According to r²SCAN, GaZrSe [I4/mmm] has an absorption of a small sphere in water (400 to 700 nm) of 13 μm²/μm³ and an absorption of a small sphere in water (700 to 1350 nm) of 7.0 μm²/μm³. According to r²SCAN, URuGa [P-62m] has an absorption of a small sphere in water (400 to 700 nm) of 11 μm²/μm³ and an absorption of a small sphere in water (700 to 1350 nm) of 4.1 μm²/μm³.